Computed values

zinc tantalate (Imm2), (100) surface plane, d_slab = 5.6 Å by r2SCAN => surface energy 0.90 J/m²